Calculated properties

amorphous oxide with a metal composition of In:Ga:Zn = 2:1:2, O atom (bonded to 3 In and 1 Ga; to 4 In without the defect; 3.46 Å from the defect) at an O vacancy holding two H (charge 0; as two H on metals; the missing O was bonded to 1 In, 1 Ga and 1 Zn; nearest metals Ga at 1.7 Å, Zn at 2.1 Å, In at 2.2 Å, Zn at 3.4 Å and Ga at 3.5 Å)
functional: LAK on r2SCAN geometries
remark: such values missed their lab check; a learned potential made the glass
nuclear quadrupole coupling constant C_Q of ¹⁷O: 2.83 MHz

amorphous oxide with a metal composition of In:Ga:Zn = 5:1:6, O atom (bonded to 2 In and 1 Ga; 1.60 Å from the defect) at interstitial H (charge +1; as a hydroxyl; nearest metals Zn at 2.4 Å, Zn at 2.4 Å, In at 2.6 Å, Ga at 2.7 Å and In at 2.9 Å)
functional: LAK on r2SCAN geometries
remark: such values missed their lab check; a learned potential made the glass
nuclear quadrupole coupling constant C_Q of ¹⁷O: 2.74 MHz

amorphous GaZnO_x (Ga/Zn = 5/1), O atom (bonded to 2 Ga and 1 Zn; 3.92 Å from the defect) at an O vacancy with one H 2.2 Å away (charge -1; as H on metal; the missing O was bonded to 2 Ga and 1 Zn; the metals nearest to the vacant site are Ga at 1.4 Å, Ga at 1.6 Å, Zn at 2.4 Å, Ga at 2.7 Å and Zn at 3.1 Å)
functional: HSE06 on r2SCAN geometries
remark: such values missed their lab check; a learned potential made the glass; metals trap two of the electrons
nuclear quadrupole coupling constant C_Q of ¹⁷O: 6.08 MHz

amorphous oxide with a metal composition of In:Ga:Zn = 1:1:4, O atom (bonded to 4 Zn; 2.72 Å from the defect) at interstitial H (charge -1; as a hydroxyl; nearest metals Zn at 2.5 Å, Zn at 2.5 Å, In at 2.7 Å, Zn at 2.7 Å and Zn at 2.8 Å)
functional: DFT (r2SCAN)
remark: such values missed their lab check; a learned potential made the glass; metals trap two of the electrons, and in HSE06 such forms are almost never as stable as charge +1; includes a lasting rearrangement of the glass
nuclear quadrupole coupling constant C_Q of ¹⁷O: -2.11 MHz
electric-field-gradient (EFG) asymmetry η: 0.67